Calculated properties

r²SCAN predicts that Si-site As in alpha-quartz silicon(IV) oxide (P3₂21) (M_tot = 0 μ_B at q = +1, M_tot = 1 μ_B at q = 0) (remark: one charge is never the lowest (negative U); such energies were too low in their lab check) has a photon energy of vertical emission on electron capture at charge +1, if radiative of 0.89 eV, a vertical excitation energy from the defect level to the CBM, initial charge state 0 of 5.83 eV, an Eem^vert (h⁺ capture, initial q = 0) of 0.78 eV and a vertical photoionization energy for hole emission from charge state +1 of 5.72 eV.
r²SCAN predicts that O interstitial in an amorphous Ga-Zn mixed oxide (Ga:Zn = 1:2 by moles of metal) (site whose relaxed geometry at charge 0 is a peroxide anion, neighbors Zn at 1.92 and 2.08 Å for one O, Ga at 1.88 Å and Zn at 2.03 Å for its partner, EF at the bottom of the conduction band, ½O₂ as reference) (remark: a learned potential made the glass; not checked against measurements, and a related check on crystals missed; one site in one model; includes a lasting rearrangement of the glass) has a formation energy of the defect in the -2 charge state of -1.50 eV.
optB86b-vdW gives a bilayer of H-MoSTe (S-Mo-Te from the bottom) on MoSe2 sliding from AbA BcB to AbA CaC stacking (stacking sequence read from the bottom up, capital letters denote anions, lattice-matched by strain) (remark: not checked against measurements) a cell parameter a of 3.314 Å, an electrostatic potential step change (top − bottom, in vacuum) of 146.3 mV and a switchable P_2D (half the absolute change in vertical dipole per area) of 0.648 pC/m.
LAK predicts that oxygen vacancy in TaN(001)/a-Al₂O₃/TaN(001) stack with 4.8 extra O atoms per nm² (distance to the outermost electrode plane 4.1 Å, interface 1, in am-Al₂O₃, coordination 3 Al, sheet density 8.0×10¹³ cm⁻²) (remark: one site in one model) has a number of electrons the electrode gains from the defect, from Bader analysis of 0.00.
ωB97M-V/SMD//B3LYP-D4 gives the aqueous cleavage of the Zn-O bond of Zn(OH)(H2O)2-OSn(OH)3 (a cluster model of an oxide of In, Ga, Zn or Sn, such as IGZO or ITO) by HCl (3 further explicit waters, etchant at 1 mol/L, its parts already together, a path on which the metal first binds the new group) (remark: this method missed its lab check; the metal has fewer neighbors than in many solids, so may react far more easily than its film; the metal may hold too few waters; ωB97M-V's barriers on metals are below measured ones; forms with a further bridge, which can be much lower, were left out) a ΔG‡ component at 25 °C from the electronic energy in vacuum of 11.5 kJ mol⁻¹, a continuum solvation term of the activation Gibbs energy ΔG‡ at 25 °C of 7.3 kJ mol⁻¹, a ZPE correction to the activation free energy at 25 °C of -1.0 kJ mol⁻¹, a thermal enthalpy term ΔH‡_therm of the Gibbs energy of activation at 25 °C of -2.5 kJ mol⁻¹ and an entropy term (-TΔS) of the free energy barrier at 25 °C of 5.8 kJ mol⁻¹.
r²SCAN gives an O vacancy near the interface of amorphous Al2O3 on bixbyite In2O3(001) (4.7 Å into the bixbyite In2O3 from interface 1) (remark: one site in one model; one charge is only metastable; the same calculation in HSE06 missed its lab check) a +2/+1 ionization level above the VBM of bixbyite In₂O₃ of 1.75 eV and a +1/0 ionization level above the VBM of bixbyite In₂O₃ of 1.93 eV.
HSE06 gives interstitial hydrogen near the 4H-SiC(0001)/Al₂O₃ interface (5.2 Å into the 4H-SiC from interface 1, the Si face, (0001), of 4H-SiC against Al2O3, bonded to 1 C + 1 Si at charge +1, bonded to 4 Si at charge -1) (remark: one site in one model; a metastable level; this method missed its lab check) a thermodynamic transition level ε(+1/0) relative to the 4H-SiC valence band maximum of 2.48 eV, a +1/0 defect level measured down from the conduction-band bottom of 4H-SiC of 0.66 eV, an E(+1/0) − EV, with EV of amorphous Al₂O₃ of 3.98 eV, a depth of the (+1/0) defect level below the conduction band edge of amorphous Al₂O₃ of 1.45 eV, a thermodynamic transition level ε(0/-1) relative to the 4H-SiC valence band maximum of 1.11 eV and a 0/-1 defect level measured down from the conduction-band bottom of 4H-SiC of 2.02 eV.
transition-state theory on r2SCAN+rVV10 predicts that the reaction SiHCl(g) + H* → SiH2Cl* (insertion in a surface bond) at a surface Si atom on H-terminated 4H-SiC(112̄0) (surface supercell of 1.07 nm²) (remark: not checked against measurements) has a log10 of the number of barrier crossings per second per free site from the gas at 1 Torr, 1100 °C of 3.2, a log10 of the number of barrier crossings per second per free site from the gas at 1 Torr, 1350 °C of 3.1, a log10 of the number of barrier crossings per second per free site from the gas at 1 Torr, 1600 °C of 3.0, a base-10 logarithm of the rate constant (s⁻¹) at 1100 °C, with the adsorbed state as the initial state of 11.3, a base-10 logarithm of the rate constant (s⁻¹) at 1350 °C, with the adsorbed state as the initial state of 11.5 and a base-10 logarithm of the rate constant (s⁻¹) at 1600 °C, with the adsorbed state as the initial state of 11.6.
rev-vdW-DF2 gives an ordered monolayer of the carboxylic acid C13H26O2 (R-COOH → RCOO* + ½ H2, R = dodecyl) on bare Cu(111) substrate (4.55 molecules/nm², 1 per cell) (remark: this kind of calculation missed its lab check) a d_SAM (top uncoated-surface atom to top adsorbate atom, excl. H) of 15.1 Å.
r2SCAN-D4//ωB97X-D3(BJ) gives the gas-phase dissociative ionization e⁻ + IrClBr3 → IrClBr2 + Br⁺ + 2 e⁻ (remark: not checked against measurements; a ground state's spin is unsure) a thermochemical reaction threshold ΔE(0 K) of 13.81 eV.
transition-state theory with Eckart tunneling on ωB97M-V//ωB97X-D3(BJ) gives the gas-phase silylation TiCpCl3 + Si2H6 → Ti(SiH3)CpCl2 + SiH3Cl (remark: not checked against measurements) a base-10 logarithm of the high-pressure-limit probability of reaction per collision at 100 °C of -33.9, a base-10 logarithm of the high-pressure-limit probability of reaction per collision at 200 °C of -28.2, a base-10 logarithm of the high-pressure-limit probability of reaction per collision at 300 °C of -24.4 and a base-10 logarithm of the high-pressure-limit probability of reaction per collision at 400 °C of -21.7.
PBEsol + Landauer transport gives Ti at the Σ5 twist boundary on the (001) plane of bcc Mo (sitting substitutionally on Mo positions, solute excess counted as 1.01 solute atoms per nm²) (remark: the same calculation in r2SCAN missed its lab check on pure metals' clean boundaries; the solute hardly binds there; the solute's site lies off the boundary plane; may not be converged) an increase in resistance-area product over the clean boundary of 0.010 fΩ m², an ASR (area-specific resistance) of 1.08 fΩ m², a mean probability of electron backscattering at the interface of 57.8 % and a Landauer G/A of 0.5367 ×10¹⁵ S/m².
HISS gives a Ga DB backed by three As atoms near the In₀.₅Ga₀.₅As(110)/Al₂O₃ interface (In₀.₅Ga₀.₅As side of interface 2, the lower (110) face of In₀.₅Ga₀.₅As against Al₂O₃, 0.8 Å in) (remark: one site in one model; one charge is only metastable; the same calculation in HSE06 failed its lab check on Si and SiC) a Fermi level position above the In₀.₅Ga₀.₅As VBM where the stable charge state changes between +1 and 0 of 1.44 eV and a Fermi level position above the In₀.₅Ga₀.₅As VBM where the stable charge state changes between 0 and -1 of 1.52 eV.
r2SCAN ΔSCF gives a Zn atom (neighbours O at 1.93, 1.99 and 2.17 Å; H at 1.60 Å; nearest metal Ga at 2.82 Å; 1.6 Å from the defect) at an O vacancy holding one H (charge -1; as H on metal; the missing O was bonded to 2 In, 1 Ga and 1 Zn; nearest metals Zn at 1.9 Å, In at 2.0 Å, In at 2.5 Å, Ga at 2.6 Å and Zn at 3.2 Å) in non-crystalline In–Ga–Zn oxide with [In]:[Ga]:[Zn] = 2:1:2 (remark: not checked against measurements; a learned potential made the glass; metals trap two of the electrons, and in HSE06 such forms are almost never as stable as charge +1; without the cell's charged background, about 0.2 eV higher per unit of positive charge) a Zn 2p XPS binding energy shift vs. the mean over Zn atoms in the defect-free film of 0.56 eV.
transition-state theory on optB88-vdW//r2SCAN+rVV10 (no better than guessing on published processes) gives the initial uptake of BCl3 with no inhibitor on Si(110), with one H on each top Si atom versus amorphous SiO2 with 4.1 OH per nm² (precursor partial pressure 10 Pa) (remark: r2SCAN+rVV10 missed its lab check on sticking probabilities; first steps on ideal surfaces, not a film's selectivity; one patch of a glass that a learned potential made; the limits are for a further step that takes 1 s or no time; the slab has a lower form; this approach missed its lab check on selectivity) a lower limit of log10 of the uptake rate on H-terminated Si(110) over that on SiO2 (400 °C) of -15.0, a lower limit of log10 of the uptake rate on H-terminated Si(110) over that on SiO2 (500 °C) of -13.0, a lower limit of log10 of the uptake rate on H-terminated Si(110) over that on SiO2 (600 °C) of -11.5, a upper limit of log10 of the uptake rate on H-terminated Si(110) over that on SiO2 (400 °C) of -8.2, a upper limit of log10 of the uptake rate on H-terminated Si(110) over that on SiO2 (500 °C) of -7.1 and a upper limit of log10 of the uptake rate on H-terminated Si(110) over that on SiO2 (600 °C) of -6.2.
B3LYP-D4/C-PCM with no outer waters predicts that the dication [InI(H₂O)₅]²⁺ in water (singlet with an octahedral ligand arrangement) has a max. harmonic vib. freq. of 3796 cm^-1.
RPBE//rev-vdW-DF2 gives the reaction Ru(EtCp)2* + H* → Ru(EtCp)* + EtCpH* on Ru(0001) (EtCpH: 1-ethylcyclopentadiene) (remark: the path may rise further; only an estimate, as no saddle converged) a barrier height from the separately adsorbed reactants of 1.81 eV.
harmonic transition-state theory on RPBE//rev-vdW-DF2 gives SiCl₂I₂* → SiCl₂I* + I* on Ni/Si-terminated NiSi(111) (remark: the reactant is unbound in this method, so this means little) a log10 kf(200 °C) in s⁻¹ of 10.5, a log10 kf(300 °C) in s⁻¹ of 10.9 and a log10 kf(400 °C) in s⁻¹ of 11.2.
CCSD(T)//PBE0-D3(BJ) gives the gas-phase reaction Hf(iBu)(OMe)3 → HfH(OMe)3 + Me2C=CH2 (remark: not checked against measurements) a Δ‡H at 298 K (one step) of 136.1 kJ mol⁻¹.
PBE0-D3(BJ)/SMD//B3LYP-D4 predicts that the aqueous cleavage of the Si-H bond of Si(AsH2)(SiH3)(OH)-H (a cluster model of silicon with arsenic) by HF (with 3 extra explicit water molecules and 1 M etchant, via an associative route) (remark: this method missed its lab check; the change with temperature is unreliable) has a log10 k (Eyring, per bond, k in s⁻¹, 80 °C, 1 M etchant) of 2.8.
PBE0-D3(BJ) predicts that the gas-phase reaction PdCp(allyl) + NH3 → Pd(allyl)(NH2) + CpH (remark: not checked against measurements) has a molar enthalpy of reaction, Δ_rH_m, at 298 K of 131.4 kJ mol⁻¹ and an entropy of reaction at 298 K and 1 bar of 32 J/(mol K).
HSE06-D3(BJ)//r2SCAN+rVV10 gives the reaction SiH2Cl2(g) → SiHCl2* + H* (dissociative adsorption) at neighbouring atoms of two dimers in one row (bare Ge and bare Ge) on bare silicon (001) wafer surface, 2×1 reconstructed (surface supercell of 2.36 nm²) (remark: not checked against measurements) an adsorption energy before reaction (negative if bound) of -0.60 eV.
ωB97M-V/SMD//B3LYP-D4 with no outer waters predicts that the anation of aqueous [Co(H₂O)₆]²⁺ by F⁻ yielding [CoF(H₂O)₅]⁺ + H₂O (remark: this method missed its lab check; the method's mean absolute error on like measurements is 8.1 log units) has a log10 of the association constant at 25 °C of 13.6 and a standard-state reaction Gibbs free energy (25 °C) of -77.8 kJ mol⁻¹.
scalar-relativistic r2SCAN gives the Li + Sc system (two neutral atoms in free space) (lowest-energy electronic state found) a HOMO energy at 0.3 Å of -3.55 eV, a HOMO energy at 0.35 Å of -3.56 eV, a HOMO energy at 0.4 Å of -3.40 eV, a HOMO energy at 0.45 Å of -3.10 eV, a HOMO energy at 0.5 Å of -2.73 eV and a HOMO energy at 0.6 Å of -4.19 eV.
PBEsol on r2SCAN geometries gives one excess Li atom in hydrogenated a-Si with 10% H (q = +1, mean over supercells) (remark: not checked against measurements; a learned potential made the glass; a saddle is unconfirmed) a barrier for 10 Å migration out of its deepest site of 0.67 eV.
PBEsol on HSE06 geometries gives interstitial W in diamond cubic Si (Fd-3m) (charge +1, spin 1/2, about C3v symmetry, nucleus: Si with 4 Si at 2.36 to 2.47 Å and 1 W at 2.73 Å, 2.73 Å from the atom with the most spin, mean of 3 alike) (remark: sensitive to the k-mesh; the isotropic part lacks core polarization) an isotropic ²⁹Si hyperfine parameter A_iso of -4.37 MHz and an A_dip(²⁹Si) (A∥ = A_iso + 2A_dip) of -5.41 MHz.
r2SCAN+rVV10 predicts that 6.25 cat.% Al-doped ZrO₂ in the m-phase (P21/c) with 1.56% of its O sites vacant for charge balance and the dopants progressively filling adjoining cation layers perpendicular to the b direction of the ferroelectric cell (relaxed lattice, Zr₃₀Al₂O₆₃ simulation cell) has a mean qB(Al) of 2.59 e, a mean qB(Zr) of 2.68 e and a mean qB(O) of -1.36 e.
r²SCAN predicts that carbon segregated at the Cu(111)∥Al-terminated wz-AlN(0001) coincidence interface (A = 0.72 nm² per solute, coincidence lattice of 13:9 surface meshes, azimuthal rotation 13.9°, AlN strained by -2.2% and -2.2%) (remark: this method missed its lab check; an idealized interface, with no sites tried inside the AlN; the conductor would break within itself first; includes a transfer of charge that parted faces wouldn't have) has a free-surface minus interface segregation energy per solute atom (Rice-Wang, negative = embrittling), with the solute on the AlN fracture surface of -1.01 eV and a change in interfacial work of separation ΔW_sep per area, solute on the AlN side after fracture of -0.22 J/m2.
transition-state theory on r2SCAN+rVV10 predicts that the reaction [CH3O]* + RuCp2 → C5H5* + [CH3O]Ru(C5H5)* (RuCp2 = bis(cyclopentadienyl)ruthenium) at a full inhibitor layer of trimethoxy(propyl)silane (bound by Si(nPr)(OMe)3 → SiC5H13O2* + CH3O*; 1.7 per nm²), less one molecule per cell, on bare TiN(100) (1.78 nm² cell, gas at 10 Pa) (remark: not checked against measurements; from a constrained structure, not a true saddle; the constraint may raise the top; with estimated vibrations) has a log10 of the prefactor of the reaction from the adsorbed state in s⁻¹ at 250 °C of 12.8 and a log10 of the forward rate constant from the adsorbed state (s⁻¹) at 250 °C of -23.1.
LAK on r2SCAN geometries predicts that an O atom (bonded to 2 Ga and 1 Zn; 2.91 Å from the defect) at an O vacancy holding two H (charge +2; as one H on metal and a hydroxyl; the missing O was bonded to 3 Ga; nearest metals Ga at 1.8 Å, Ga at 2.4 Å, Ga at 2.8 Å, Ga at 2.9 Å and Ga at 3.1 Å) in non-crystalline In–Ga–Zn oxide with [In]:[Ga]:[Zn] = 1:4:1 (remark: such values missed their lab check; a learned potential made the glass; the sign means little, as η is near 1) has a C_Q (e²qQ/h) of ¹⁷O of 3.64 MHz.
r²SCAN predicts that a Ga atom (bonded to 4 O; 3.39 Å from the defect) at an O vacancy (charge +2; the missing O was bonded to 2 In and 2 Zn; nearest metals In at 2.0 Å, Zn at 2.2 Å, Zn at 2.3 Å, Ga at 3.4 Å and Ga at 3.8 Å) in low-density amorphous structure of InGaZnO₄ at 5.24 grams per cubic centimetre (remark: not checked against measurements; a learned potential made the glass; includes a lasting rearrangement of the glass; without the cell's charged background, about 0.2 eV higher per unit of positive charge; with the core hole its sign may differ) has an initial-state Ga 1s core-level binding energy shift relative to the Ga average in the defect-free film of 0.37 eV and an initial-state Ga 1s core-level binding energy shift relative to the same atom in the defect-free structure of 0.20 eV.
r2SCAN-D4//ωB97X-D3(BJ) gives the gas-phase dissociative ionization e⁻ + BMe(OH)2 → BMe(OH) + OH⁺ + 2 e⁻ (remark: not checked against measurements) a thermochemical reaction threshold ΔE(0 K) of 19.05 eV.